Simulation summary

crystal, space group, system, method, remark, result
MnTe2, P63mc, on the lattice of TiTe2, r2SCAN+rVV10, -, mean nearest-neighbor separation 2.709 Å; average distance from the Mn site to its 6 nearest neighbors 2.710 Å
lutetium nickelate, Pnma, +6.75% shear strain between [010] and [100], r²SCAN, -, mean nearest-neighbor separation 1.974 Å; minimum first-shell distance around Ni 1.899 Å; maximum first-shell Ni–neighbour separation r_max 2.019 Å
C16H4Cl4P4, P-1, at 1.5 GPa, rVV10, "doubtful: the k-mesh, or the interpolation on it, may be too coarse", mean nearest-neighbor separation 1.409 Å; average distance from the P site to its 2 nearest neighbors 1.780 Å
Hf3InO, Cmcm, "+3% biaxial strain in the (001) plane, other dimensions held", r²SCAN, -, mean nearest-neighbor separation 2.421 Å; minimum first-shell distance around In 2.983 Å; maximum first-shell In–neighbour separation r_max 3.361 Å
Zr4O2SbS, P-6m2, +1.5% shear strain between [0001] and [1-100], r²SCAN, -, mean nearest-neighbor separation 2.416 Å; minimum first-shell distance around Sb 2.938 Å; maximum first-shell Sb–neighbour separation r_max 2.987 Å
1T-platinum disulfide, -, +2.25% shear strain between [1-100] and [0001], HSE06+D3, -, mean nearest-neighbor separation 2.370 Å; minimum first-shell distance around S 2.370 Å; maximum first-shell S–neighbour separation r_max 2.372 Å
Cs4RbKAs2, P-6m2, on the lattice of Cs4RbKSb2, HSE, -, mean nearest-neighbor separation 3.837 Å; average distance from the As site to its 11 nearest neighbors 4.013 Å
Hf2SnS4Se2, P3m1, "+1.5% biaxial strain in the (0001) plane, other dimensions held", r2SCAN+D3(BJ), -, mean nearest-neighbor separation 2.592 Å; minimum first-shell distance around Se 2.675 Å; maximum first-shell Se–neighbour separation r_max 2.683 Å
Sn4GeTe5, I4/mmm, "+3% uniaxial strain along [001], other dimensions held", r²SCAN, -, mean nearest-neighbor separation 3.122 Å; minimum first-shell distance around Te 3.073 Å; maximum first-shell Te–neighbour separation r_max 3.463 Å
NaScSSe, R3m, on the lattice of NaYSSe, GGA-PBEsol, -, mean nearest-neighbor separation 2.772 Å; average distance from the Sc site to its 6 nearest neighbors 2.710 Å
Ag2Al3, I4/mmm, on the lattice of Cu2Al3, r²SCAN, -, mean nearest-neighbor separation 2.656 Å; average distance from the Ag site to its 12 nearest neighbors 2.689 Å
AlVO3, C2/m, spins 120° spiral, GGA-PBEsol, -, mean nearest-neighbor separation 1.875 Å
CaPt2ZnGe, P4/nmm, on the lattice of CaPt2ZnSi, r²SCAN, -, mean nearest-neighbor separation 2.581 Å; average distance from the Ge site to its 5 nearest neighbors 2.467 Å
K2Sb2TeSe3, P1, on the lattice of Rb2Sb2TeSe3, HSE, -, mean nearest-neighbor separation 2.805 Å; average distance from the K site to its 6 nearest neighbors 3.591 Å
Sn3S4Te2, P3m1, on the lattice of Zr3S4Te2, r2SCAN+D3(BJ), -, mean nearest-neighbor separation 2.664 Å; average Sn-site bond length (first coordination sphere) 2.603 Å
InBAs2, P3m1, on the lattice of InBP2, r²SCAN, -, mean nearest-neighbor separation 2.196 Å; average As-site bond length (first coordination sphere) 2.243 Å
MgAs4O8, P-1, -, HSE, -, mean nearest-neighbor separation 1.828 Å; unit-cell edge length a 5.680 Å; b lattice parameter 5.930 Å; average distance from the As site to its 6 nearest neighbors 2.290 Å
La3Pd2, I4/mmm, on the lattice of La3Cu2, GGA-PBEsol, -, mean nearest-neighbor separation 3.068 Å; average distance from the Pd site to its 8 nearest neighbors 3.108 Å
Ba3Sc2Cu2O5S2, I4/mmm, "+1% biaxial strain in the (110) plane, other dimensions held", r²SCAN, -, mean nearest-neighbor separation 2.323 Å; minimum first-shell distance around Ba 2.705 Å; maximum first-shell Ba–neighbour separation r_max 3.090 Å
In3GaAs2Sb2, Fmm2, "+1.5% biaxial strain in the (001) plane, other dimensions held", GGA-PBEsol, -, mean nearest-neighbor separation 2.624 Å; minimum first-shell distance around In 2.681 Å; maximum first-shell In–neighbour separation r_max 2.811 Å
CuAsSe4, C2/m, +1.8% shear strain between [100] and [010], GGA-PBEsol, -, mean nearest-neighbor separation 2.525 Å; minimum first-shell distance around Cu 2.498 Å; maximum first-shell Cu–neighbour separation r_max 2.547 Å
YV2Ru3, P4/mmm, on the lattice of YNb2Ru3, r²SCAN, -, mean nearest-neighbor separation 2.703 Å; average distance from the V site to its 8 nearest neighbors 2.658 Å
BaNiO2, Cmcm, "+2.4% biaxial strain in the (100) plane, other dimensions held", HSE, -, mean nearest-neighbor separation 2.084 Å; minimum first-shell distance around Ni 1.885 Å; maximum first-shell Ni–neighbour separation r_max 1.885 Å
CaZn7O12, Im-3, on the lattice of CaMn7O12, GGA-PBEsol, -, mean nearest-neighbor separation 1.934 Å; average Zn-site bond length (first coordination sphere) 1.936 Å